{"formula": "cubic silicon (Si)", "sg": "Fd-3m", "case": "in biaxial tension in (110), equal strains in the plane, free along its normal", "xc": "r2SCAN", "length of the most stretched Si–Si bond at 22% biaxial strain [angstrom]": 2.898}
{"formula": "tetragonal molybdenum disilicide (MoSi2)", "sg": "I4/mmm", "case": "C11b structure, in tension along [111], other stresses relaxed", "xc": "r2SCAN", "remark": "past the first instability in r2SCAN", "interatomic distance for the most elongated Si–Si neighbor pair under 18.8% tensile strain [angstrom]": 3.241, "interatomic distance for the most elongated Si–Si neighbor pair under 20% tensile strain [angstrom]": 3.320}
{"formula": "cubic cobalt disilicide (CoSi2)", "sg": "Fm-3m", "case": "fluorite-type structure, in uniaxial strain normal to (100), lateral lattice held", "xc": "r2SCAN", "remark": "run without spin, though a magnetic state lies lower at the highest stress; past the first instability in r2SCAN", "interatomic distance for the most elongated Si–Si neighbor pair under 27% tensile strain [angstrom]": 3.374, "interatomic distance for the most elongated Si–Si neighbor pair under 30% tensile strain [angstrom]": 3.453, "interatomic distance for the most elongated Si–Si neighbor pair under 33% tensile strain [angstrom]": 3.533, "interatomic distance for the most elongated Si–Si neighbor pair under 36% tensile strain [angstrom]": 3.613, "interatomic distance for the most elongated Si–Si neighbor pair under 39% tensile strain [angstrom]": 3.692, "interatomic distance for the most elongated Si–Si neighbor pair under 42% tensile strain [angstrom]": 3.772}
{"formula": "tetragonal tungsten disilicide (WSi2)", "sg": "I4/mmm", "case": "C11b structure, in biaxial tension in (001), equal strains in the plane, free along its normal", "xc": "r2SCAN", "length of the most stretched Si–Si bond at 10% biaxial strain [angstrom]": 2.824, "length of the most stretched Si–Si bond at 12% biaxial strain [angstrom]": 2.864}
{"formula": "TiSi2", "sg": "Fddd", "case": "C54 structure, axes b < a < c, in compression along [010], other stresses relaxed", "xc": "r2SCAN", "length of the most stretched Si–Si bond at 0% compressive strain [angstrom]": 2.678, "length of the most stretched Si–Si bond at 0.8% compressive strain [angstrom]": 2.677, "length of the most stretched Si–Si bond at 2% compressive strain [angstrom]": 2.675, "length of the most stretched Si–Si bond at 4% compressive strain [angstrom]": 2.677, "length of the most stretched Si–Si bond at 6% compressive strain [angstrom]": 2.685, "length of the most stretched Si–Si bond at 8% compressive strain [angstrom]": 2.706}